formula & symmetry & system & method & remark & result \\
\hline
Cu3Y3Sb4(211) surface & I-43d, No. 220 & terminated by Cu over Sb & r²SCAN & - & work function 4.8 eV \\
α-PbO2-type germanium(IV) oxide & - & S at the O position & HSE & - & (2+/3+) level relative to the valence band maximum 0.13 eV; (2+/3+) level's depth below the conduction band minimum 3.85 eV; (0/2+) level relative to the valence band maximum 2.12 eV; (0/2+) level's depth below the conduction band minimum 1.86 eV \\
tetragonal scheelite bismuth vanadium tetraoxide & - & Bi self-interstitial & r2SCAN with HSE06 band edges & - & ZPL position for hole capture by a center of charge +2 2.54 eV; Franck-Condon shift dFC for capture of a hole by a center of charge +2 0.80 eV; mean phonon energy ħω for hole capture at q = +2 75 meV; lower limit on the Huang–Rhys factor for hole capture by a center of charge +2 10.6; classical energy barrier for hole capture by multiphonon emission at charge +2 0.95 eV; PL band maximum ħω_max for radiative capture of a VBM hole in charge state +2 1.74 eV \\
Rh2TaCa(100) surface & P4/mmm, No. 123 & terminated by half a plane of Rh over CaTa & r²SCAN & - & work function 3.7 eV \\
TiGa4O8 & C2/m, No. 12 & O vacancy, 4i site at (0.17, 0, 0.22), under the growth conditions most favorable for the defect & r2SCAN with HSE06 band edges & further charges may be stable & charge-state +2 formation energy (EF at the VB maximum) -5.11 eV; charge-state 0 formation energy (EF at the VB maximum) 1.98 eV \\
Y2AgAu3Al4 & P-4m2 & (001) surface, ending in half a plane of AgAu over Al & r²SCAN & - & vertical relaxation of surface silver (negative towards the centre of the slab) -0.34 Å; vertical relaxation of surface gold (negative towards the centre of the slab) -0.55 Å \\
A-lanthanum sesquioxide & - & La vacancy adjacent to Al at the La position & HSE & the host may rearrange around Al_La–v_La(0); Al_La–v_La can rearrange into a lower defect; the host may rearrange around v_La(0) & binding energy Eb (positive means attraction) for Al_La (q = 0) + V_La (q = 0) -> (Al_La-V_La) (q = 0) 0.49 eV \\
α-trimagnesium dibismuthide & - & Li at the Mg position, Wyckoff position 1a (0, 0, 0) & r2SCAN+rVV10 with HSE06 band edges & - & (−/0) level relative to the valence band maximum 0.00 eV; (−/0) level's depth below the conduction band minimum 0.24 eV \\
2H-moly disulfide & - & Ru at the Mo position & r2SCAN+rVV10 with HSE06 band edges & - & (+/2+) level relative to the valence band maximum 0.01 eV; (+/2+) level's depth below the conduction band minimum 1.46 eV; (0/+) level relative to the valence band maximum 0.54 eV; (0/+) level's depth below the conduction band minimum 0.93 eV; (−/0) level relative to the valence band maximum 1.26 eV; (−/0) level's depth below the conduction band minimum 0.21 eV \\
GaP0.378Sb0.622 & F-43m, No. 216 & configurationally random alloy & HSE & - & band gap from the valence band maximum to the conduction band edge at L 1.29 eV; conduction band edge near k = (0.35, 0.35, 0.35) relative to the VBM 1.46 eV; conduction band edge near k = (0.85, 0, 0) relative to the VBM 1.47 eV \\
ScAgS2 & P-3m1, No. 164 & self-trapped hole polaron & r²SCAN & no self-trapped carrier was found & polaron self-trapping energy 0.00 eV \\
In3AsSe3 & Cm & Sb on Se's site, site 2a at 0.68 0 0.53 & r2SCAN+rVV10 with HSE06 band edges & further charges may be stable & (−/0) level relative to the valence band maximum 0.48 eV; (−/0) level's depth below the conduction band minimum 0.42 eV \\
LaY3S6 & P21/m & (001) surface, ending in S over YS & r²SCAN & - & vertical relaxation of surface sulfur (negative towards the centre of the slab) 0.10 Å \\
pseudocubic Si3P4 & P-43m & interstitial H & HSE & - & (0/+) level relative to the valence band maximum 0.97 eV; (0/+) level's depth below the conduction band minimum 0.04 eV \\
Nb3Se5Cl7 & P21/m & (100) surface, ending in 2 Cl over Se, Nb and Se2Cl, from the bulk band edges & HSE & - & ionisation energy 6.4 eV \\
Au3YCa2(010) surface & Cmmm, No. 65 & terminated by Ca over Au & r²SCAN & - & work function 3.0 eV \\